DFT results

crystal & symmetry & case & functional & remark & result \\
\hline
TiC & Fm-3m & Zn migration by the vacancy mechanism, on C's site, paired with a vacancy of C & r2SCAN & not checked against measurements; activation energies built on it missed their lab check & migration energy for three-dimensional diffusion 2.86 eV; maximum saddle-point energy of the dopant-moving jumps, with the lowest dopant–vacancy pair as zero 1.49 eV \\
dissociation step O2(a) → 2 O(a) over Rh(111) with an adlayer of 6.0 CO per nm² & - & surface cell area 1.01 nm² & harmonic transition-state theory on optB88-vdW//rev-vdW-DF2 & the same calculation in rev-vdW-DF2 missed its lab check on clean surfaces' barriers; any barrier to entering the layer is left out & log₁₀ of the reaction probability per gas-surface collision at 300 °C, without blocking by the layer 0.0 \\
monoclinic HfO2 & P21/c & interstitial N, in its lowest form at each charge & HSE06 & not checked against measurements & (3+/2+) charge transition level above the VBM 0.94 eV; pressure coefficient of the energy separation from the VBM up to the (+3/+2) level -21 meV/GPa; d[EC − ε(+3/+2)]/dP 21 meV/GPa \\
second intermediate in the aqueous cleavage of the Si-O bond of Si(OSiH3)2(CH3)-OSiH3 (a cluster model of a low-k organosilicate) by water (helped by H2PO4⁻) & - & 3 further explicit waters, etchant at 1 mol/L, associative path; at this point: adduct & ωB97M-V/SMD//B3LYP-D4 & - & Wiberg bond order (WBO) of the silicon–oxygen bond to the leaving group 0.44; IAO partial charge of the central Si 1.74 e; leaving O atom charge (IAO) -0.98 e \\
amorphous Ta2O5 with 4.7 OH/nm² & - & reaction O-H* + Mo(NtBu)2(NMe2)2 → O-Mo(NtBu)(NHtBu)(NMe2)2* (Mo(NtBu)2(NMe2)2 = bis(tert-butylimido)bis(dimethylamido)molybdenum), 1.27 nm² supercell & rev-vdW-DF2//r²SCAN+rVV10 & r2SCAN+rVV10 missed its lab check on barriers; crowded by its periodic images; one patch of a glass that a learned potential made; the slab has a lower form & transition-state energy relative to the separated reactants -1.07 eV \\
HfSiO4 on Si(001) & - & Si atom (bonded to 4 O at 1.58 to 1.70 Å; 3.2 Å into the amorphous HfSiO4 from the interface) in a stack & r²SCAN ΔSCF on HSE06 geometries & atoms' shifts narrowly missed their lab check; one small model of the interface; the frozen core made Si's shifts 12% too large in test molecules; includes this model's interface dipole & Si 2p chemical shift from the average binding energy in the bulk-like region of the elemental Si 3.66 eV \\
W(110) (clean surface) & - & reaction Hf(NMe2)4 → C8H23HfN4* + H* (by C-H scission; Hf(NMe2)4 = tetrakis(dimethylamido)hafnium) at a full inhibitor layer of trichloro(propyl)silane (bound by Si(nPr)Cl3 → SiC3H7* + 3 Cl*; 1.3 per nm²), less one molecule per cell,, 1.48 nm² supercell & r²SCAN+rVV10 & not checked against measurements; the inhibitors move aside, over an unknown barrier & transition-state energy relative to the separated reactants -3.45 eV; activation barrier from the adsorbed state 0.40 eV; transition-state destabilization by the inhibitor (positive if raised), inhibited minus uninhibited surface at their respective best sites 0.16 eV; final-state energy with products adsorbed, relative to reactants at infinite separation -4.51 eV \\
hcp Ru(0001) / 7 atomic planes of Ta-terminated rock-salt TaN(111) / fcc Cu(111) junction & - & stack listed bottom to top, 12:9:13 surface unit cells, maximum strain 1.4%, twist between close-packed rows of successive crystals 30° then 14° & LAK + Landauer transport & the same calculation in r2SCAN missed its lab check on sharp joins of pure metals; an idealized interface; a lower structure may exist & resistance-area product 1.62 fΩ m²; average electron reflection coefficient, incident from the bottom Ru 75.6 %; average reflection probability R for electrons incident from the upper Cu side 61.9 %; area-normalised Landauer conductance, G/A 0.4237 ×10¹⁵ S/m² \\
aqueous conversion of [CeCl2(OH)(H2O)5] (dodecahedral, doublet) to [CeCl2(OH)(H2O)3] (octahedral, doublet) & - & atom balance closed with H2O(liq) & PBE0-D3(BJ)/SMD//B3LYP-D4 with no outer waters & not checked against measurements & standard Gibbs free energy change at 25 °C -1.5 kJ mol⁻¹ \\
polar o-phase (Pca21) Hf0.5Zr0.5O2 (011) film with 8 layers of metal ions and vacuum on both sides & - & alternating hafnium and zirconium planes, polar direction c, 1 by 2 cell of area 75 Å² in which the positive face gains 1 OH⁻ and the negative face gains 1 H⁺ & one-shot HSE06 on r²SCAN+rVV10 orbitals and geometries & not checked against measurements; includes the effect of the field from its faces' net charge & surface excess energy per unit area relative to the parent crystal and gaseous H2O at 0 K, averaged over both sides 1.313 J/m^2; energy with respect to the bulk monoclinic (P21/c) phase and isolated H2O at 0 K 450.1 meV per cation \\
tmeda adsorbed on Ni(111) & - & tmeda: tetramethylethylenediamine & rev-vdW-DF2 & - & d(N_ads–Ni_surf), shortest 2.17 Å; d_max(C-N) within the adsorbate 1.50 Å; d(C–C) in the adsorbate 1.53 Å \\
gaseous Zn(CH2tBu)Cl⁺ & - & doublet, cation of: chloro(neopentyl)zinc & ωB97X-D3(BJ) & - & zero-point vibrational energy (ZPVE) 4.043 eV \\